At the r2SCAN level, Cm(BF₄)₃ (P6₃/m, no. 176) shows a volume of 12.7 Å³/atom.

At the r²SCAN+U level, K₂Mn(PO₄)₂ (P3̄, no. 147) shows a mean Bader charge (K) of 0.88 e, a mean Bader charge (Mn) of 2.15 e, a mean Bader charge (P) of 3.87 e and a mean Bader charge (O) of -1.46 e.

At the r2SCAN level, MgPt₂Al₉ (I4₁/amd, no. 141) shows a nearest neighbours (Pt–Al) of 2.59 Å, a nearest neighbours (Al–Al) of 2.63 Å and a nearest neighbours (Mg–Al) of 3.19 Å.

At the r2SCAN level, Sr₃Ag₂Au₉ (Immm, no. 71) (remark: metallic, and in good metals electrons carry most of the heat) shows a bulk over shear modulus of 3.83, a longitudinal sound speed of 3.01 km/s, a transverse sound speed of 1.33 km/s, a mean sound speed of 1.50 km/s, a Debye temperature of 158 K and a minimum lattice thermal conductivity of 0.40 W/(m K).